Calculated properties

| compound | space group | case | functional | remark | result |
|---|---|---|---|---|---|
| Br-transfer step from adsorbed MoO2Br to the Mo(110) surface, MoO2Br* → MoO2* + Br* | - | - | r2SCAN+rVV10//rev-vdW-DF2 | the same calculation in rev-vdW-DF2 missed its lab check; an earlier saddle may be higher | activation barrier from the adsorbed reactant 0.38 eV |
| gas-phase reaction e + V(NH2)3 → NH2⁺ + V(NH2)2 + 2e | - | - | r2SCAN-D4//ωB97X-D3(BJ) | not checked against measurements | thermochemical threshold energy at 0 K 14.50 eV |
| bond cleavage in gaseous MoHCl2⁻ yielding MoCl2⁻ and a neutral H atom | - | - | ωB97M-V//ωB97X-D3(BJ) | not checked against measurements | dissociation energy at 0 K 2.57 eV |
| ferroelectric LiTaO3 | R3c | interstitial Mg, in the growth that favours it most, with chemical potentials relative to the elements of -1.58 eV for Mg | r2SCAN with HSE06 band edges | a lower state may be missing; the guest may have taken a host atom's site; not checked against measurements | formation energy with Fermi level at valence band top (charge +2) -7.70 eV; formation energy with Fermi level in mid gap -2.27 eV |